Computed values

| Crystal | System | Theory | Remark | Result |
|---|---|---|---|---|
| a-InGaZnO (In:Ga:Zn = 10:1:1) | In atom (bonded to 5 O and 1 H; to 6 O without the defect; 2.21 Å from the defect) at an O vacancy holding one H (charge -1; as H on metal; the missing O was bonded to 4 In; nearest metals In at 2.2 Å, In at 2.2 Å, In at 2.2 Å, In at 2.3 Å and In at 3.6 Å) | HSE06 on r2SCAN geometries | such values missed their lab check, which had only other elements; a learned potential made the glass; it may ionize in a larger cell; metals trap two of the electrons, and in HSE06 such forms are almost never as stable as charge +1; the sign means little, as η is near 1 | indium-115 quadrupolar coupling C_Q -240 MHz |
| amorphous In-Ga-Zn oxide (In:Ga:Zn = 3:1:2) | In atom (bonded to 6 O; 3.86 Å from the defect) at an O vacancy holding one H (charge +1; as H on metal; the missing O was bonded to 3 In; nearest metals In at 2.0 Å, In at 2.0 Å, In at 2.2 Å, Ga at 3.5 Å and Zn at 3.7 Å) | HSE06 on r2SCAN geometries | such values missed their lab check, which had only other elements; a learned potential made the glass; the sign means little, as η is near 1 | indium-115 quadrupolar coupling C_Q -177 MHz |
| In₂O₃ in the amorphous phase | In atom (bonded to 5 O at 2.06 to 2.25 Å), defect-free quenched configuration #4 | r2SCAN with semicore states | such values missed their lab check, which had only other elements; a learned potential made the glass | indium-115 quadrupolar coupling C_Q 281 MHz |
| amorphous InGaZnO4 of low density (5.24 g/cm³) | In atom (bonded to 5 O; 3.51 Å from the defect) at interstitial H (charge -1; as H on metal; nearest metals Zn at 1.7 Å, Zn at 1.8 Å, Ga at 3.3 Å, In at 3.5 Å and In at 3.6 Å) | LAK on r2SCAN geometries | such values missed their lab check, which had only other elements; a learned potential made the glass; usually not the lowest form at this charge; includes a lasting rearrangement of the glass | indium-115 quadrupolar coupling C_Q -196 MHz |
| amorphous In-Ga-Zn oxide (In:Ga:Zn = 5:1:6) | In atom (bonded to 5 O; 3.97 Å from the defect) at an O vacancy holding one H (charge +1; as H on metal; the missing O was bonded to 3 In; nearest metals In at 2.1 Å, In at 2.3 Å, In at 2.6 Å, In at 2.9 Å and In at 3.3 Å) | LAK on r2SCAN geometries | such values missed their lab check, which had only other elements; a learned potential made the glass | indium-115 quadrupolar coupling C_Q 156 MHz |
| In-Ga-O in the amorphous phase (In:Ga at. ratio 1:1) | In atom (bonded to 6 O at 2.10 to 2.32 Å), defect-free quenched configuration #2 | r2SCAN with semicore states | such values missed their lab check, which had only other elements; a learned potential made the glass | indium-115 quadrupolar coupling C_Q 191 MHz |
| In-Ga-O in the amorphous phase (In:Ga at. ratio 1:2) | In atom (bonded to 5 O; 3.36 Å from the defect) at an O vacancy holding one H (charge -1; as H on metal; the missing O was bonded to 2 In and 2 Ga; nearest metals Ga at 1.9 Å, Ga at 2.4 Å, In at 2.5 Å, In at 2.6 Å and In at 2.7 Å) | LAK on r2SCAN geometries | such values missed their lab check, which had only other elements; a learned potential made the glass; metals trap two of the electrons, and in HSE06 such forms are almost never as stable as charge +1 | indium-115 quadrupolar coupling C_Q 290 MHz |
| amorphous In-Ga-Zn oxide (In:Ga:Zn = 2:1:1) | In atom (neighbours O at 2.10, 2.11, 2.16, 2.17 and 2.22 Å; nearest metal In at 3.15 Å; 2.14 Å from the defect) at an O vacancy (charge +2; the missing O was bonded to 4 In; nearest metals In at 2.1 Å, In at 2.5 Å, In at 2.6 Å, In at 2.7 Å and Zn at 3.6 Å) | HSE06 on r2SCAN geometries | such values missed their lab check, which had only other elements; a learned potential made the glass | indium-115 quadrupolar coupling C_Q 234 MHz; quadrupole asymmetry parameter η 0.85 |
| a-InGaZnO (In:Ga:Zn = 1:2:1) | In atom (bonded to 5 O; 2.62 Å from the defect) at an O vacancy holding two H (charge +2; as one H on metal and a hydroxyl; the missing O was bonded to 1 Ga and 3 Zn; nearest metals Zn at 1.8 Å, Zn at 1.9 Å, Zn at 2.1 Å, Ga at 2.4 Å and In at 3.4 Å) | LAK on r2SCAN geometries | such values missed their lab check, which had only other elements; a learned potential made the glass | indium-115 quadrupolar coupling C_Q 178 MHz |
| a-InGaZnO (In:Ga:Zn = 1:1:2) | In atom (bonded to 5 O; 3.90 Å from the defect) at an O vacancy (charge +2; the missing O was bonded to 2 In and 2 Zn; nearest metals In at 2.0 Å, Zn at 2.4 Å, In at 2.5 Å, Zn at 3.2 Å and Zn at 3.3 Å) | HSE06 on r2SCAN geometries | such values missed their lab check, which had only other elements; a learned potential made the glass; includes a lasting rearrangement of the glass | indium-115 quadrupolar coupling C_Q -356 MHz |
| a-InGaZnO (In:Ga:Zn = 5:1:3) | In atom (neighbours O at 2.10, 2.12, 2.13, 2.13 and 2.17 Å; nearest metal Zn at 2.94 Å; 2.32 Å from the defect) at an O vacancy (charge +2; the missing O was bonded to 2 In, 1 Ga and 1 Zn; nearest metals In at 2.3 Å, In at 2.3 Å, Zn at 2.5 Å, Ga at 2.9 Å and In at 3.3 Å) | r²SCAN | such values missed their lab check, which had only other elements; a learned potential made the glass; the structure isn't a minimum in HSE06; includes a lasting rearrangement of the glass | indium-115 quadrupolar coupling C_Q 259 MHz; quadrupole asymmetry parameter η 0.33 |
| In-Zn-O in the amorphous phase (In:Zn at. ratio 1:1) | In atom (with a share of the trapped electrons; neighbours O at 2.08, 2.14 and 2.23 Å; nearest metal In at 2.83 Å; 1.76 Å from the defect) at an O vacancy (charge 0; the missing O was bonded to 3 In; nearest metals In at 1.8 Å, In at 1.9 Å, In at 2.7 Å, Zn at 3.0 Å and Zn at 3.3 Å) | HSE06 on r2SCAN geometries | such values missed their lab check, which had only other elements; a learned potential made the glass; the sign means little, as η is near 1 | indium-115 quadrupolar coupling C_Q 284 MHz; quadrupole asymmetry parameter η 0.99 |